Calculations on SrGa2Te2Se2 (Cccm) with r2SCAN+rVV10 yield a Pugh's ductility index (B/G) of 1.70, a longitudinal sound velocity of 3.34 km/s, a v$_t$ of 1.92 km/s, a mean sound velocity v$_m$ of 2.13 km/s, a Debye temperature (Θ$_D$) of 204 K and a κ$_{min}$ of 0.41 W/(m K).
Calculations on Sc$_2$Rh$_3$Au$_3$ (Pmmm, No. 47) with r²SCAN yield an average volume of scandium atoms by Bader partitioning of 9.7 Å3, an average volume of rhodium atoms by Bader partitioning of 17.2 Å3 and an average volume of gold atoms by Bader partitioning of 19.2 Å3.
Calculations on Na$_2$Mn$_2$Se$_3$ (C2/c, No. 15) with r²SCAN yield an average volume per atom of 24.2 Å3/atom.
With r2SCAN+rVV10, we obtain for Tl$_2$Ag$_2$NpSe$_4$ (C2/m, No. 12) a largest on-site spin moment (sphere-integrated) of 3.12 μ_B.
Calculations on Sc$_3$RhPt$_2$ (Cmmm, No. 65) with r²SCAN yield a Drude plasma frequency of 6.20 eV, an rms band velocity at the Fermi level of 6.78 ×10⁵ m/s, a resistivity–mean free path product (ρλ) of 9.02 ×10⁻¹⁶ Ω m², a minimum plasma frequency of 6.09 eV, a maximum plasma energy ħω_p of 6.30 eV and a ρ × λ (best axis) of 8.86 ×10⁻¹⁶ Ω m².
Calculations on BaSrFeO$_4$ (Cmcm, No. 63) with HSE yield a computed electronic band gap of 0.00 eV.
Calculations on NaAc(CN2)2 (I422) with r²SCAN yield a distance to the convex hull of 5 meV per atom, a cohesive energy of 5.69 eV atom⁻¹, a crystal density of 5.00 g/cm^3 and a heat of formation with spin-orbit effects included of -0.812 eV atom⁻¹.
With r2SCAN+rVV10, we obtain for CsTlSiTe$_3$ (C2/m, No. 12) a distance to the convex hull of 8 meV per atom, a cohesive energy of 3.13 eV atom⁻¹, a crystal density of 5.39 g/cm^3 and a heat of formation with spin-orbit effects included of -0.531 eV atom⁻¹.